DFT (r2SCAN) gives an O atom (bonded to 1 Ga and 2 Zn; 2.00 Å from the defect) at interstitial H (charge +1; as a hydroxyl; nearest metals Zn at 2.4 Å, In at 2.6 Å, In at 2.7 Å, Zn at 2.9 Å and Zn at 3.0 Å) in melt-quenched amorphous InGaZnO4 (quench rate 3 K/ps) (remark: such values missed their lab check; a learned potential made the glass) a quadrupole coupling C_Q of ¹⁷O of 4.44 MHz and a field-gradient asymmetry η of 0.38.